Simulation summary

[r2SCAN + Landauer transport] Mn at a (112̄4)[11̄00] STGB in hcp Ru, substituting for Ru, 3.1 solute atoms per nm² (remark: this method missed its lab check on pure metals' clean boundaries; what a magnetic solute adds depends strongly on the functional; may not be converged): spin-up resistance-area product = 1.33 fΩ m², spin-down RA product = 1.42 fΩ m²